Within r²SCAN+U, SrMnO2 (R-3m) is found to have a density of 5.25 g/cm³ and an energy above competing phases of 103 meV/atom.
Within DFT-r2SCAN, VAlB (Cmcm) (remark: the magnetic order is undecided) is found to have a largest atomic moment of 0.20 μB, a magnetisation of 0.08 T, a size of the spin polarisation at Fermi level of 30 % and a lead of parallel spins over the best other order of 0.0 meV per magnetic atom.